Simulation summary

A B–Mg defect pair (B_Al–Mg_Al) in Al1 N1 (charge 0, spin 1/2, about Cs symmetry, nucleus: N with 4 Al at 1.88 to 1.89 Å, 2.9 Å from the atom with the most spin, mean of 2 alike) was studied in hybrid DFT (HSE06), where its smallest-magnitude principal value of the ¹⁴N hyperfine tensor equals 1.42 MHz, its intermediate-magnitude principal value of the ¹⁴N hyperfine tensor equals 1.42 MHz, its ¹⁴N HFC tensor principal value of greatest magnitude equals 8.16 MHz and its core polarisation term of the ¹⁴N isotropic HFCC equals -2.06 MHz. Within hybrid DFT (HSE06), a Be–C defect pair (Be_B–C_B) in hexagonal BN (at the measured lattice, charge -1, spin 1/2, about Cs symmetry, nucleus: N with 1 C at 1.42 Å and 2 B at 1.44 to 1.48 Å, 1.42 Å from the atom with the most spin) is found to have a smallest-magnitude principal value of the ¹⁴N hyperfine tensor of -6.91 MHz, an intermediate-magnitude principal value of the ¹⁴N hyperfine tensor of -8.47 MHz, a ¹⁴N HFC tensor principal value of greatest magnitude of -8.68 MHz and a core polarisation term of the ¹⁴N isotropic HFCC of 0.76 MHz. Pt in an interstitial position in Ga1 N1 (charge +3, spin 1/2, about C1 symmetry, nucleus: N with 4 Ga at 1.98 to 2.03 Å and 1 Pt at 2.37 Å, 2.37 Å from the atom with the most spin) was studied in hybrid DFT (HSE06) (remark: this charge is never the stable one), where its smallest-magnitude principal value of the ¹⁴N hyperfine tensor equals 31.9 MHz, its intermediate-magnitude principal value of the ¹⁴N hyperfine tensor equals 32.0 MHz, its ¹⁴N HFC tensor principal value of greatest magnitude equals 55.7 MHz and its core polarisation term of the ¹⁴N isotropic HFCC equals -7.73 MHz.